First-principles data

compound  case  theory  shortest Ni-Ni distance within the cluster [Å]  shortest distance to a surface C atom [Å]  net Bader charge on the cluster [e]  net Hirshfeld spin moment on the cluster [μB]  adhesion energy against the free cluster frozen in this shape (positive if bound) [eV]
6-atom nickel nucleus on the clean TaC(100) surface  lowest-energy structure lying parallel to the surface  r²SCAN+rVV10  2.49  1.83  -0.57  0.0  15.15